First-principles data

MACE-MPA-0 (machine-learned potential) gives Ta<sub>3</sub>SiC [Cmcm] an incompressibility of 277 GPa.